Calculated properties

Formula	Case	Functional	Remark	Equilibrium charge state for EF = E_VBM of a-InGaZnO4 [e]	Equilibrium defect charge in the n-type limit, EF = EC of amorphous InGaZnO4 [e]
an O vacancy with added S near the interface of amorphous SiO2 on amorphous InGaZnO4	1.3 Å into the amorphous InGaZnO4 from interface 1	HISS	one site in one model; shallow levels aren't counted; includes a wider rearrangement of the stack	4	0.00
O-vacancy defect near the interface of an amorphous Al2O3 film on amorphous InGaZnO4	1.6 Å deep in a-InGaZnO4, measured from interface 2	TASK	one site in one model; shallow levels aren't counted; includes a wider rearrangement of the stack; a lower structure may be missing	2	0.00